Simulation summary

| Compound | Symmetry | System | Functional | Remark | Result |
|---|---|---|---|---|---|
| Ba2UCrO6 | Fm-3m | - | MACE-MPA-0 (machine-learned potential) | - | atomic volume 15 A^3/atom |
| Cu2Ti2VZr3 | C2 | - | r2SCAN | - | average distance from the Cu site to its 12 nearest neighbors 2.906 Å |
| Ba3Au4In2 | C2/m | -2.4% uniaxial strain along [010] | PBEsol | - | atomic volume 28 A^3/atom |
| HfZrSn2S8 | P2/m | +2.25% shear strain between [100] and [010] | PBEsol0 | - | calculated lowest direct bandgap 2.238 eV |
| Mg2MnSe3 | Imm2 | P = 2 GPa | MS2 | - | electron effective mass 0.99 m₀ |
| Hf4MoNbSe6Te6 | P1 | - | rVV10 | - | atomic volume 28 A^3/atom |
| Ni4Ta3 | I4/mmm | uniaxial strain ε = -2% along [100] | PBEsol | - | density of states N(E) averaged over approximately EF ± 0.2 eV 0.523 states/eV per atom; strain energy per atom 2.731 meV per atom; σ (uniaxial, tension positive) -2.993 GPa |
| F6HgRb2Zn | Fm-3m | - | LDA | - | atomic volume 15 A^3/atom |
| Au8Fe3 | C2/m | spin-polarized, FM | r2SCAN+rVV10 | - | calculated band-gap energy 0.0 eV |
| As2Ru2SeTe | P-1 | - | r2SCAN | - | atomic volume 19 A^3/atom |
| B2 IrAl | Pm-3m | at 4 GPa | vdW-DF-cx | - | density of states N(E) averaged over approximately EF ± 0.2 eV 0.310 states/eV per atom; average Fermi velocity 4.172 10⁵ m/s |
| 2H-niobium diselenide | P63/mmc | - | RPA@r2SCAN | doubtful: a label or description may not fit the structure that was computed | formation energy from the elements -0.9 eV/atom |